1. Cl$_{2}$GeS (Pnna): r2SCAN+rVV10 calculated VBM–CBM gap 3.3 eV
2. Mg2TaN3 (C2/m), (10-1) surface: r²SCAN r2SCAN energy change on adsorption of H$_{2}$ without dissociation -0.06 eV
3. Li$_{2}$S$_{4}$SnSr (I$\bar{4}$2m): r²SCAN density 3.22 g/cm^3, energy relative to competing phases -25 meV per atom, cohesive energy 3.91 eV/atom; vs measured: density 3.296 g/cm³ (tetragonal, calculated from X-ray cell)
4. C$_{4}$HfZr$_{3}$ (Pm$\bar{3}$m), Sn at infinite dilution: r²SCAN enthalpy of solution of Sn 3.82 eV, solution energy of Sn referenced to its chemical potential at saturation 3.82 eV, Sn solute misfit volume ΔV 2.0 Å3
5. As$_{2}$Ni$_{3}$Sc (C2/m): r²SCAN shear modulus G 59 GPa, modulus of elasticity 158 GPa
6. SrCu3Si2 (P6/mmm): r²SCAN formation energy -0.1 eV/atom
7. Co$_{5}$MgTi$_{4}$ (P4/mmm): r2SCAN+rVV10 average formation energy E$_{f}$ for a vacancy set 1.58 eV
8. InNV$_{2}$ (10$\bar{1}$1) surface (P6$_{3}$/mmc): r²SCAN surface energy 1.6 J m-2